Calculated properties

Q: What does r2SCAN give for the (001) surface of Sr2SnO4 (Cmce) (ending in half a plane of O over O, from the bulk band edges)?
A: The ionization energy is 6.3 eV.

Q: What does HSE06 give for a (1 1 0) slab of aluminum nitride (#225) (terminated by half a layer of AlN over AlN, from the bulk band edges)?
A: The ionization energy is 5.6 eV.
In experiments on AlN (P63mc), the ionisation energy is 9.5 eV (air-exposed epitaxial film, unchanged after sputter and anneal, synchrotron ARUPS).

Q: What does r²SCAN+rVV10 give for a (1 1 0) slab of Cs2Ge2Se5 (#15) (terminated by Se over Cs, from the bulk band edges)?
A: The ionization energy is 5.2 eV.

Task: estimate the r²SCAN+rVV10 result for a (0 1 0) slab of Bi2S2Se (#71) (terminated by Bi2S2Se over Bi2S2Se, from the bulk band edges).
Answer: ionization energy 5.3 eV